DFT results

Calculations on AgNiSn2 [P-3m1] with SevenNet-0 (machine-learned potential) yield a volume per atom of 20.5 Å³/atom.

Calculations on BAlSb$_2$ [R3m, no. 160] (-1% (0001) biaxial strain) with MACE-MPA-0 (machine-learned potential) yield a volume per atom of 23.6 Å³/atom.

Calculations on TaReS$_2$Se$_2$ [P3m1, no. 156] with r²SCAN+rVV10 yield a volume per atom of 20.0 Å³/atom.

Calculations on LaBi$_2$FeO$_6$ [R3, no. 146] with PET-OMat-S (machine-learned potential) yield a volume per atom of 15.4 Å³/atom.

With DFT (PBE), we obtain for CoCuSbP [P3m1, no. 156] (+2% (11-20) biaxial strain) a volume per atom of 16.3 Å³/atom.

Calculations on Ga2PAs [P3m1] with PET-OMat-S+D3(BJ) (machine-learned potential) yield a volume per atom of 21.5 Å³/atom.

With r2SCAN meta-GGA, we obtain for Y$_3$Pd$_4$ [R-3, no. 148] a volume per atom of 20.6 Å³/atom.

With MACE-MPA-0 (machine-learned potential), we obtain for GaAl3N4 [P3m1] (+3% biaxial strain in the (0001) plane) a volume per atom of 11.4 Å³/atom.